Computed values

two-component LDA predicts that orthorhombic NbPdSi (Pnma) has a positron lifetime in the perfect crystal of 116 ps.